Calculated properties

## Al2AsSb (Pm), Cd_Al (site 5 of 6), 8.33% Cd doping
MS-B86bl results
remark: doubtful: the moment doesn't fit the electron count, so bands are partly filled on this k-mesh
net magnetic moment of the simulation cell (spin only): 0.547 μ_B
maximum local spin moment: 0.064 μ_B